Calculated properties

At the HISS level, interstitial O near the Al2O3/Ga-terminated GaAs(001) interface (0.7 Å into the GaAs from interface 2, the lower cation-terminated (001) face of GaAs against Al2O3, bonded to 4 Al at charge 0, bonded to 2 Al at charge -2) (remark: one site in one model; shallow levels aren't counted; the defect moves or rebonds away from this site; its depth differs with its charge) shows a stable charge state at the VBM of GaAs of 0.00 e and an equilibrium charge state with EF at the conduction band edge of GaAs of -2 e.

According to HISS, As on Ga's site near the interface of HfO2 on GaAs(110) (7.1 Å into the GaAs from interface 2, the lower (110) face of GaAs against HfO2, at a site bonded to 4 As) (remark: one site in one model; shallow levels aren't counted) has a stable charge state at the VBM of GaAs of 2 e and an equilibrium charge state with EF at the conduction band edge of GaAs of 0.00 e.